Computed values

DFT (PBEsol) predicts that an Ag-on-Zn substitution (AgZn) in ordered NaMg₀.₅Zn₀.₅As [P4̄m2] (-2% (001) epitaxial strain, dopant fraction 1/4) has a lattice parameter a of 4.138 Å, a length of lattice vector c of 7.265 Å, a mean dopant-site bond length (CN = 8) of 2.795 Å and a change in average atomic volume of 0.912 %.
DFT-LDA predicts that the (112̄0) surface of ordered ZnS₀.₅Se₀.₅ [P3m1] (thickness t = 5.8 Å) has an E_vac − E_VBM of 6.14 eV.
DFT (PBEsol) predicts that a neutral Si-on-Ni antisite defect (SiNi) in PtPd₃Ni₂Si₃ [Amm2] (36 atoms per supercell) has a mean outward displacement of first-shell atoms from the defect site of 0.180 Å and a maximum displacement of a host atom from its unrelaxed position of 0.263 Å.
DFT (PBE) gives the (001) surface of B1 lanthanum phosphide (thickness t = 18.1 Å) an average nearest-neighbor distance of 2.975 Å, a geometric slab thickness excluding atomic radii of 15.02 Å and a shortest interatomic distance of 2.927 Å.
DFT (PBEsol) gives the (112̄0) surface of ordered Mg₀.₂₅Cd₀.₅Zn₀.₂₅S [P3m1] (thickness t = 8.0 Å) an E_vac − E_CBM of 3.92 eV.
DFT (PBE) predicts that the (010) surface of SnPb₂Mg₃Se₆ [C2/m] (thickness t = 18.5 Å) has a calculated bandgap of 0.41 eV.
r2SCAN+rVV10 predicts that Ni substituting for Ru in LaRu4P12 [Im-3] (1 in 8) has a DOS near EF (about ±0.4 eV) of 0.134 states/eV per atom.
DFT (PBEsol) gives the (100) surface of VCo₃ [I4/mmm] (thickness t = 6.9 Å) (remark: doubtful) a workfunction of 4.65 eV.
PET-OMAD-S+D3(BJ) (machine-learned potential) gives ordered WS₁.₂Se₀.₈ [Cm] a lowest zone-centre optic mode frequency (negative when imaginary) of 55.78 cm^-1.
DFT (PBEsol) predicts that As₁₅Te [Cm] (far configuration) has a pair binding energy (negative = bound) of -0.150 eV.
DFT (PBE) gives the (11-20) surface of WC-type TaC [P-6m2] (7.6 Å film) (remark: doubtful: it includes the strain energy of another functional's geometry) a specific surface energy of 2.55 J m⁻². Measurements on TaC (phase not stated) find a mean surface energy of 1.29 J/m² (1373 K).
DFT (PBEsol) predicts that palladium diphosphide (PdP₂) [C2/c] has a cell volume per atom of 16.5 Å³/atom.
RPBE gives a Cl-on-Te substitution (ClTe) in WTiS₂Te₂ [P6̄m2] (doped with 25% chlorine) a DOS near EF (about ±0.4 eV) of 0.443 states/eV per atom, an electron spin polarization in an energy window around EF of -9.63 %, a net spin magnetic moment per cell of 1.011 Bohr magnetons and a maximum site-projected spin moment of 0.541 Bohr magnetons.
DFT (PBE) gives K₃TaNb₂O₉ [Cmmm] (remark: doubtful: it includes the strain energy of another functional's geometry) an E_form of -2.57 eV/atom.
DFT (PBEsol) predicts that Ga3PAs2 [Imm2] has a cell volume per atom of 21.7 Å³/atom.
PET-MAD-S 1.6 (machine-learned potential) gives the (110) surface of TaRu₂Al [P4/mmm] (thickness t = 4.4 Å) a specific surface energy of 2.64 J m⁻².